Computed values

With r²SCAN (our DFT code, on a learned potential's structure), we obtain for the Mo Σ19(116) grain boundary a specific resistance of 0.82 fΩ m².
Calculations on a Σ5(100) twist grain boundary in Cu with substitutional O at the compressed site with LDA (CP2K, on a learned potential's structure, grid ry: 600, mesh ang: 28, transmission mesh ang: 130) yield a specific resistance of 0.484 fΩ m².
With LDA (CP2K, on a learned potential's structure), we obtain for the molybdenum Σ11(113) boundary hosting sulfur in interstitial void no. 1 a specific resistance of 1.117 fΩ m².
Calculations on a (21-30) grain boundary in Ru, second form with r²SCAN (CP2K, on a learned potential's structure, f shell: True, mesh ang: 36, transmission mesh ang: 190) yield a specific resistance of 1.050 fΩ m².